HSE06 on r2SCAN geometries predicts that Hf_Si at the 90° Shockley partial in Si [No. 227] (Burgers vector 1/6⟨112⟩, line along ⟨110⟩, glide plane (111), core structure: glide set, with the single-period reconstruction, one defect per 15.4 Å of line) (remark: the same calculation in r2SCAN missed its lab check) has a defect–dislocation binding energy at EF = EV + 0.1 eV, positive for attraction of 1.79 eV and a defect–dislocation binding energy at EF = EV + 0.98 eV, positive for attraction of 2.15 eV.
PBEsol predicts that substitutional Pd on the Ta site at the 1/2⟨111⟩ 71° mixed dislocation in Ta [No. 229] (Burgers vector 1/2⟨111⟩, line along ⟨111⟩, glide plane (110), one defect per 8.5 Å of line) (remark: the same calculation in r2SCAN missed its lab check) has a binding energy to the dislocation (positive = attractive) of 0.32 eV.
HSE06 on r2SCAN geometries gives Cu on Al's site at the Al core of the 30° Shockley partial in AlSb [F-43m] (Burgers vector 1/6⟨112⟩, line along ⟨110⟩, glide plane (111), core structure: glide set, with its core atoms paired along the line, one defect per 17.5 Å of line) (remark: the same calculation in r2SCAN missed its lab check in Si) an Eb to the dislocation (Eb > 0 attractive), EF at midgap, q_core = 0, q_bulk = -2 of 0.33 eV, a dislocation binding energy of the defect with charge +1, positive if attractive of 1.67 eV, a dislocation binding energy of the defect with charge 0, positive if attractive of 1.35 eV and a dislocation binding energy of the defect with charge -2, positive if attractive of -0.08 eV.
HSE06 on r2SCAN geometries gives P on Si's site at the Si core of the Lomer edge dislocation in SiC [F-43m] (Burgers vector 1/2⟨110⟩, line along ⟨110⟩, glide plane (001), core structure: 5/7 ring, one defect per 12.3 Å of line) (remark: the same calculation in r2SCAN missed its lab check in Si; the crystal between the cell's cores is strongly sheared) a defect–dislocation binding energy at EF = EV + 0.34 eV, positive for attraction of 0.80 eV and a defect–dislocation binding energy at EF = EV + 2.18 eV, positive for attraction of 0.80 eV.
r2SCAN gives lithium interstitial at the P-core Lomer edge dislocation in Ga1 P1 [No. 216] (Burgers vector 1/2⟨110⟩, line along ⟨110⟩, glide plane (001), core structure: 5/7 ring, one defect per 15.4 Å of line) (remark: this method missed its lab check in Si; may be much too strong, as the cell's other dislocations add to the shear; the core shifts or is rebuilt, so it depends on the defects' spacing; includes the potential of a charged line, which depends on the cell; the crystal between the cell's cores is strongly sheared) a defect–dislocation binding energy at EF = EV + 0.34 eV, positive for attraction of -0.07 eV and a defect–dislocation binding energy at EF = EV + 1.14 eV, positive for attraction of 0.67 eV.
dielectric-dependent r2SCAN hybrid on r2SCAN geometries predicts that substitutional S on the Sb site at the Sb-core 30° Shockley partial in Ga1 Sb1 [No. 216] (Burgers vector 1/6⟨112⟩, line along ⟨110⟩, glide plane (111), core structure: glide set, with its core atoms paired along the line, one defect per 17.3 Å of line) (remark: the same calculation in r2SCAN missed its lab check in Si; includes the potential of a charged line, which depends on the cell; an electronic state is unsure) has an Eb to the dislocation (Eb > 0 attractive), EF at midgap, q_core = -1, q_bulk = +1 of 0.83 eV.
RPBE on PBEsol geometries predicts that substitutional Re on the Nb site at the 1/2⟨111⟩ edge dislocation in Nb [No. 229] (Burgers vector 1/2⟨111⟩, line along ⟨112⟩, glide plane (110), one defect per 8.0 Å of line) (remark: the same calculation in r2SCAN missed its lab check in other metals; only the best place tried, as it's hardly bound or is repelled) has a binding energy to the dislocation (positive = attractive) of -0.06 eV.
r2SCAN gives Ni in an interstitial site at the As core of the perfect 60° dislocation in As1 Ga1 [No. 216] (Burgers vector 1/2⟨110⟩, line along ⟨110⟩, glide plane (111), core structure: glide set, with a 5/7 ring and a single period, one defect per 16.0 Å of line) (remark: this method missed its lab check in Si) a dislocation binding energy of the defect with charge 0, positive if attractive of 1.22 eV and a dislocation binding energy of the defect with charge +1, positive if attractive of 1.31 eV.